DFT results

We ran r2SCAN on orthorhombic AlIn2ScN4 (Amm2) (external pressure of 4 GPa) and found that its distance from scandium to the furthest atom in its first coordination sphere is 2.093 Å and its relative change in volume ΔV/V_0 is -2.440 %.

When trigonal MgRaPH (P3m1) (under biaxial strain of +0.5% in the (0001) plane) is calculated with rVV10+SOC, the wavenumber of the lowest-lying optical phonon at the Brillouin zone centre (negative if imaginary) is 118.0 cm-1.

We ran PBEsol on MgBeZn2O4 (I-42m) and found that its calculated minimum direct band gap is 2.169 eV.

When GaTaSe4 (P2/c) (on the lattice of InTaSe4) is calculated with r2SCAN, the wavenumber of the lowest-lying optical phonon at the Brillouin zone centre (negative if imaginary) is -74.51 cm-1.